ZrSnHf<sub>2</sub>Si<sub>2</sub>O<sub>12</sub> [C2, #5] was studied in PBE0 (remark: doubtful: it includes the strain energy of another functional's geometry), where its mixing enthalpy with respect to P2 SnHfSiO<sub>6</sub> and P2 ZrHfSiO<sub>6</sub> equals -0.667 meV/atom.